Computed values

r2SCAN predicts that Li4TiSnN4 in C2/m (remark: doubtful: the cell and its end members may not have kept one structure) has a ΔH_mix relative to Li2TiN2 (P-3m1) and Li2SnN2 (P-3m1) of 58.17 meV per atom.